Compound, Space group, System, Theory, Quadrupole coupling eQVzz/h of ⁴³Ca [MHz], Net spin on the atom (in its Voronoi cell) [electrons]
m-HfO2, -, "nearest-neighbor Ca_Hf–Ta_Hf pair, charge -2, spin 1/2, about C1 symmetry, nucleus: Ca with 7 O at 2.21 to 2.42 Å, part of the defect, 3.28 Å from the atom with the most spin", PBEsol on HSE06 geometries, -1.49, 0.001
wurtzite AlN, P63mc, "Ca on Al's site next to Ca on Al's site, charge 0, spin 1, about C1 symmetry, nucleus: Ca with 4 N at 2.18 to 2.25 Å, part of the defect, 2.21 Å from the atom with the most spin", PBEsol on HSE06 geometries, -3.14, 0.047